| Formula | Symmetry | System | Method | Remark | Result |
|---|---|---|---|---|---|
| SiMe3(OMe) adsorbed on Si(100)-(2×1), with one Cl on each dimer atom | - | coverage 0.85 per nm², intact | r2SCAN+rVV10 | - | deformation energy of the surface 0.00 eV; adsorbate strain energy (distortion/interaction analysis) 0.00 eV; E_int between the deformed adsorbate and surface -0.36 eV; nonlocal vdW term of the adsorption energy -0.25 eV |
| beta-Mo2N | - | - | RPBE | not checked against measurements; the lattice has imaginary phonons at 295 K in one or more functionals | G/A (ballistic) across (001) 0.878 ×10¹⁵ S/m²; G/A (ballistic) across (100) 0.952 ×10¹⁵ S/m²; G/A (ballistic) across (110) 0.946 ×10¹⁵ S/m²; G/A (ballistic) across (101) 0.947 ×10¹⁵ S/m²; G/A (ballistic) across (111) 0.949 ×10¹⁵ S/m²; ⟨G/A⟩ in the ballistic limit, averaged over all plane normals 0.939 ×10¹⁵ S/m² |
| Ir6Sn5B2 | P-62m | r2SCAN structure | PBEsol + Boltzmann transport with a constant relaxation time | the same calculation in r2SCAN missed its lab check on Hall coefficients for a constant mean free path | initial slope dρ_H/dB of the ordinary Hall resistivity for B ∥ a at 295 K (negative if electron-like) 8.38 ×10⁻¹⁰ m³/C; low-field ordinary RH (295 K, H ∥ c) -0.356 ×10⁻¹⁰ m³/C; directionally averaged low-field Hall coefficient R0 at T = 295 K 5.46 ×10⁻¹⁰ m³/C |
| substitutional N on the O site at the 180° domain wall lying in the (100) plane of tetragonal BaTiO3 | - | with a and b clamped to SrTiO3, charge -1, defect at (0.5, 0.5, 0) of the non-polar parent's cell, one defect per 65 Å² of wall, wall moving held flat | r2SCAN+rVV10 | not checked against measurements | barrier to domain-wall motion in the defect-free reference, same wall area 0.296 eV |
| bare tungsten(110) | - | tetraisopropoxohafnium adsorbed, 1.48 nm² cell | transition-state theory on optB88-vdW//r2SCAN+rVV10 | not checked against measurements | Arrhenius E_des for intact molecular desorption at 250 °C 3.57 eV; 150 °C rate constant for desorption as the intact molecule, as log10(k/s⁻¹) -19.6; 250 °C rate constant for desorption as the intact molecule, as log10(k/s⁻¹) -11.4; 350 °C rate constant for desorption as the intact molecule, as log10(k/s⁻¹) -5.9; 450 °C rate constant for desorption as the intact molecule, as log10(k/s⁻¹) -2.0 |
| dissociation of adsorbed CF3C(O)CC(CF3)O into adsorbed CF2C(O)CC(CF3)O and F on Cu(111) | - | - | harmonic transition-state theory on r2SCAN+rVV10//rev-vdW-DF2 | the same calculation in rev-vdW-DF2 missed its lab check on barriers | log10 of the forward rate constant in s⁻¹ at 200 °C 3.6; log10 of the forward rate constant in s⁻¹ at 300 °C 5.3; log10 of the forward rate constant in s⁻¹ at 400 °C 6.5; 300 °C reverse rate constant per site at unit coverages, log10(k/s⁻¹) 7.4 |
| amorphous-phase InGaZnO4 | - | Zn atom (bonded to 4 O; 3.38 Å from the defect) at interstitial H (charge -1; as a hydroxyl; nearest metals In at 2.5 Å, In at 2.5 Å, In at 2.6 Å, Zn at 2.9 Å and Ga at 3.1 Å) | LAK on r2SCAN geometries | such values missed their lab check; a learned potential made the glass; metals trap two of the electrons, and in HSE06 such forms are almost never as stable as charge +1; includes a lasting rearrangement of the glass | ⁶⁷Zn quadrupolar coupling constant C_Q 15.9 MHz |
| rutile TiO2 | - | (001) film strained 25% of the way to the lattice of RhO2, space group P42/mnm | r2SCAN+rVV10 | not checked against measurements | O weight at the valence band maximum (VBM) 0.98; titanium character of the conduction-band-edge states 0.97 |